First-principles data

DFT (r2SCAN) gives Si replacing Sc at the coincidence heterointerface of Al$_{3}$Sc(111) and the N-terminated (111) face of TiN (one impurity atom per 0.87 nm², near-coincidence match of 1:4 surface cells, in-plane rotation 0°, misfit accommodated by straining TiN -3.4% and -3.4%) (remark: not checked against measurements; an idealized interface, with no sites tried inside the TiN; the conductor would break within itself first) an E$_{FS}$^seg, bulk Al$_{3}$Sc substitutional site to Al$_{3}$Sc fracture surface (negative if bound) of -0.98 eV.
DFT (r2SCAN) gives substitutional Sc on the Al site at the Al$_{3}$Sc(111)/Ru(0001) coincidence interface (area per antisite 0.87 nm², commensurate at 3:13 surface cells, twist angle of 16.1°, in-plane strains of 2.7% and 2.7% in Ru) (remark: not checked against measurements; an idealized interface, with no sites tried inside the Ru; the conductor would break within itself first) a free-surface segregation energy of an antisite atom from a substitutional site in bulk Al$_{3}$Sc to the Al$_{3}$Sc fracture surface (negative if bound) of -0.67 eV.
r²SCAN+rVV10 gives P substituting for Al at the coincidence interface of Al3Sc(111) with two sheets of graphene (1 solute atom/0.87 nm², supercell matching 3:16 surface cells, rotation θ = 30°, ε(graphene) = 1.8%, 1.8%) (remark: not checked against measurements; an idealized interface, with no sites tried inside the graphene) an E$_{FS}$^seg, bulk Al$_{3}$Sc substitutional site to Al$_{3}$Sc fracture surface (negative if bound) of -1.19 eV.
DFT (r2SCAN) gives Sc substituting for Al at the coincidence interface of Al$_{3}$Sc(111) with Ta-terminated WC-type TaN(0001) (one antisite in an interface area of 0.87 nm², surface-cell ratio 1:4, relative rotation 0°, mismatch accommodated in TaN (-1.6%, -1.6%)) (remark: not checked against measurements; an idealized interface, with no sites tried inside the TaN; the host has moments that may be an artifact; the conductor would break within itself first) a free-surface segregation energy from a substitutional site in bulk Al3Sc (negative if bound) (antisite atom on the TaN fracture surface) of -0.45 eV.
DFT (r2SCAN) gives S substituting for Sc at the coincidence interface of Al3Sc(111) with Si-terminated 3C-SiC(111) (one impurity atom per 1.16 nm², near-coincidence match of 4:13 surface cells, in-plane rotation 13.9°, misfit accommodated by straining SiC 4.1% and 4.1%) (remark: not checked against measurements; an idealized interface, with no sites tried inside the SiC; the conductor would break within itself first) an E$_{FS}$^seg, bulk Al$_{3}$Sc substitutional site to Al$_{3}$Sc fracture surface (negative if bound) of -2.10 eV.
DFT (r2SCAN) predicts that substitutional S on the Al site at the Al$_{3}$Sc(111)/Ti(0001) coincidence interface (one impurity atom per 0.87 nm², near-coincidence match of 1:4 surface cells, in-plane rotation 0°, misfit accommodated by straining the titanium -1.6% and -1.6%) (remark: not checked against measurements; an idealized interface, with no sites tried inside the Ti; the conductor would break within itself first) has an E$_{FS}$^seg, bulk Al$_{3}$Sc substitutional site to Al$_{3}$Sc fracture surface (negative if bound) of -1.89 eV.
DFT (r2SCAN) gives Cl substituting for Al at the metastable form of the coincidence interface of Al3Sc(111) with N-terminated wurtzite AlN(000-1) (one impurity atom per 1.16 nm², near-coincidence match of 4:13 surface cells, in-plane rotation 13.9°, misfit accommodated by straining AlN 3.2% and 3.2%) (remark: not checked against measurements; an idealized interface, with no sites tried inside the AlN; the clean interface may be only metastable; the fracture surfaces are metastable; the conductor would break within itself first; includes a transfer of charge that parted faces wouldn't have) a solute energy on the AlN fracture surface minus that on a substitutional site in bulk Al$_{3}$Sc of -2.13 eV.